Compound, Space group, System, Theory, Result
TaMo4, I4/mmm, -, "the bands' velocities (r²SCAN, with PBEsol's spin-orbit correction)", "plasma energy in r2SCAN, with any correction for spin-orbit coupling 6.27 eV"
Hf2ON, R-3m, -, optB86b-vdW, density 13.76 g/cm³; energy above competing phases 268 meV/atom; states at Fermi level 0.43 per eV per atom
BaSrInSbO6, F-43m, -, r²SCAN, density 6.66 g/cm³; energy above competing phases 25 meV/atom; cohesive energy 4.95 eV/atom
CuHgMn2O6, C2/m, -, r²SCANh, formation energy -1.36 eV/atom
beta-LaSc3(BO3)4, R32, -, r²SCAN+U, calculated least direct gap 4.89 eV
Sc2TiO5, Pnma, -, HSE06, calculated band gap 4.90 eV
La4In4O11, P1, "temperature: 900, bands: hse06, doping: 19", "Boltzmann transport with scattering in proportion to the density of states (r²SCAN's bands fitted to HSE06's, with spin-orbit coupling)", "Seebeck coefficient with 10¹⁹ electrons per cm³ at 900 K, with scattering in proportion to the density of states -427 μV/K; Seebeck coefficient with 10¹⁹ holes per cm³ at 900 K, with scattering in proportion to the density of states 409 μV/K"
Sr6CdHf(BO3)6, R-3, -, r²SCANh, calculated least direct gap 5.90 eV; density 4.85 g/cm³; energy above competing phases -1 meV/atom